DFT results

H-covered Si(100)-p(2×1) with all dimers doubly occupied (one H per dimer Si), surface Si atom (bonded to 3 Si, and to Si of the adsorbate; level with the adsorbate-free surface's top heavy atom) beside the adsorbed product of the step Si-H* + Si2Cl6 → Si-Si(SiCl3)Cl2* + HCl (SiCl3 = trichlorosilyl), coverage 0.85 per nm²
functional: HSE06 ΔSCF on r2SCAN+rVV10 geometries
remark: its lab check passed, but had no case like this; the product may have lower forms
binding energy E<sub>b</sub> of the silicon 2p3/2 level with respect to the vacuum level of the surface without adsorbates (calibrated to one measured line): 104.16 eV
binding energy offset of the silicon 2p3/2 photoemission peak from the substrate's own peak: 0.25 eV

bare Pnma-NiSi(010) (shortest cell edge along b), surface Si atom (bonded to 4 Ni and Si, and to O of the adsorbate; 0.1 Å above the adsorbate-free surface's top heavy atom; one of 2 alike) beside reacted EtCOOH (split into C3H5O (on Ni and Si) and OH (on Si)), coverage 0.89 per nm²
functional: RPBE ΔSCF on r2SCAN+rVV10 geometries
remark: its lab check passed, but had no case like this; the thin slab distorts; the surface is metastable, as it has a lower form; other products may be lower
binding energy E<sub>b</sub> of the silicon 2p3/2 level with respect to the Fermi energy after calibration to one experimental line: 99.79 eV
binding energy offset of the silicon 2p3/2 photoemission peak from the substrate's own peak: 0.12 eV

dried amorphous SiO2, with strained, exposed Si and 1.4 free OH per nm², surface Si atom (bonded to 3 O, and to O of the adsorbate; 1.0 Å below the adsorbate-free surface's top heavy atom) beside adsorbed atomic O, coverage 0.69 per nm²
functional: PBEsol ΔSCF on r2SCAN+rVV10 geometries
remark: its lab check passed, but had no case like this; one small patch, and a learned potential made the glass; the surface is metastable, as it has a lower form; a bond of the surface opens
binding energy E<sub>b</sub> of the silicon 2p3/2 level with respect to the vacuum level of the surface without adsorbates (calibrated to one measured line): 108.77 eV
binding energy offset of the silicon 2p3/2 photoemission peak from the substrate's own peak: 0.20 eV

bare β-Si<sub>3</sub>N<sub>4</sub> (0001) surface, surface Si atom (bonded to 3 N, and to S of the adsorbate; 0.3 Å below the adsorbate-free surface's top heavy atom) beside intact adsorbed EtSH, coverage 0.67 per nm²
functional: PBEsol ΔSCF on r2SCAN+rVV10 geometries
remark: its lab check passed, but had no case like this; the surface is metastable, as it has a lower form; at best metastable, as a reacted form is lower
binding energy E<sub>b</sub> of the silicon 2p3/2 level with respect to the vacuum level of the surface without adsorbates (calibrated to one measured line): 106.80 eV
binding energy offset of the silicon 2p3/2 photoemission peak from the substrate's own peak: 0.07 eV

clean CoSi<sub>2</sub>(111) surface with Si–Co–Si trilayer termination, surface Si atom (bonded to 3 Co and 2 Si, and to O of the adsorbate; 1.4 Å below the adsorbate-free surface's top heavy atom) beside reacted N2O (split into N2 (on Co) and O (on Si)), coverage 0.91 per nm²
functional: r2SCAN ΔSCF on r2SCAN+rVV10 geometries
remark: its lab check passed, but had no case like this; other products may be lower
binding energy E<sub>b</sub> of the silicon 2p3/2 level with respect to the Fermi energy after calibration to one experimental line: 99.90 eV
binding energy offset of the silicon 2p3/2 photoemission peak from the substrate's own peak: 0.51 eV
Si 2p3/2 XPS shift due to initial-state effects, measured from the substrate's own peak: 0.38 eV
final-state component of the Si 2p3/2 CLS (referenced to the substrate line): 0.13 eV

bare, unpassivated (001) surface of the C54 polymorph of TiSi<sub>2</sub>, surface Si atom (bonded to Si and 3 Ti, and to C of the adsorbate; 0.1 Å above the adsorbate-free surface's top heavy atom) beside intact adsorbed W(CO)6, coverage 0.64 per nm²
functional: PBEsol ΔSCF on r2SCAN+rVV10 geometries
remark: its lab check passed, but had no case like this; the thin slab distorts; the surface is metastable, as it has a lower form; at best metastable, as a reacted form is lower
binding energy E<sub>b</sub> of the silicon 2p3/2 level with respect to the Fermi energy after calibration to one experimental line: 99.50 eV
binding energy offset of the silicon 2p3/2 photoemission peak from the substrate's own peak: 0.34 eV